First-principles data

1. C2 Cs1 (I4/mmm, No. 139): r²SCAN+SOC theoretical band gap 0.00 eV
2. Cl6 Cs2 Ga1 Tl1 (Fm-3m, No. 225): hybrid DFT (HSE06) (remark: doubtful: it includes the strain energy of another functional's geometry) energy of formation -1.57 eV per atom
3. Ca2Co3Pt (R-3m): DFT-PBEsol (remark: without LO-TO splitting) top optical phonon 249 cm⁻¹
4. Hf1 Mo1 N2 Zr1 (R3m, No. 160): PET-OMAD-S (machine-learned potential) lowest optical phonon at the zone centre (negative if imaginary) 68.19 cm⁻¹
5. ordered Cd0.4Zn0.6S0.8Se0.2 (I-4m2, No. 119): DFT-PBEsol elastic constant C13 58.97 GPa, elastic constant C33 92.31 GPa, elastic constant C44 30.36 GPa, Poisson's ratio (Hill average) 0.343, longitudinal speed of sound in a polycrystal 4.596 km/s, transverse speed of sound in a polycrystal 2.248 km/s
6. B1 Ca1 Li1 N2 (I-4m2, No. 119): DFT (LDA) energy of formation -1.14 eV per atom
7. Br5 I1 Li2 Te1 (Cm, No. 8), under uniaxial strain of +2% in the [100] direction: r²SCAN+D4 theoretical band gap 2.33 eV
8. Ag1 Mg2 Ni1 (Fm-3m, No. 225): DFT (LDA) lowest optical phonon at the zone centre (negative if imaginary) 109.7 cm⁻¹
9. Na2CdZnP2 (P-6m2): hybrid DFT (HSE06) volume 21.8 Å³ per atom
10. MgSiSb2 (I-42d): DFT-PBEsol theoretical band gap 0.86 eV
11. Ag2 Cd1 O4 Si1 (I-42m, No. 121): hybrid DFT (HSE06) theoretical band gap 1.59 eV
12. C2 In1 Nb4 S1 (P-6m2, No. 187): SevenNet-l3i5 (machine-learned potential) energy of formation -0.66 eV per atom